First-principles data

According to DFT-PBEsol, Al impurity at the Σ9 (114)[1-10] symmetric tilt grain boundary in face-centered cubic Ir (1 solute atom per 1.25 nm²) (remark: only its sign in r2SCAN was checked against measurements; the parted cell's thin grains changed as it relaxed) has a Rice-Wang change in cleavage work per impurity atom (negative when embrittling), impurity at its minimum-energy site on either cleaved surface of -0.36 eV.